Computed values

[r2SCAN meta-GGA] RbSeO₂Cl (P2₁/m, monoclinic): V_zz(Cl) = 14.2 ×10²¹ V/m², Cl quadrupolar asymmetry parameter η_Q = 0.09, abs(C_Q) for Cl = 28.1 MHz, position of the highest-frequency peak in the chlorine NQR spectrum = 14.1 MHz, V_zz(O) = 11.6 ×10²¹ V/m², O quadrupolar asymmetry parameter η_Q = 0.81
[r2SCAN meta-GGA] Au7Sb (C2/m): V_zz(Sb) = -6.31 ×10²¹ V/m², Sb quadrupolar asymmetry parameter η_Q = 0.88, abs(C_Q) for Sb = 82.8 MHz, position of the highest-frequency peak in the antimony NQR spectrum = 22.3 MHz
[r2SCAN+rVV10] Rb₃Pb₂PuS₆ (C2/m, monoclinic): V_zz(Pb) = -0.95 ×10²¹ V/m², Pb quadrupolar asymmetry parameter η_Q = 0.05
[r2SCAN+rVV10] RbYGeS₄ (P2₁/m, monoclinic): V_zz(Ge) = -2.55 ×10²¹ V/m², Ge quadrupolar asymmetry parameter η_Q = 0.80, abs(C_Q) for Ge = 12.1 MHz, position of the highest-frequency peak in the germanium NQR spectrum = 1.91 MHz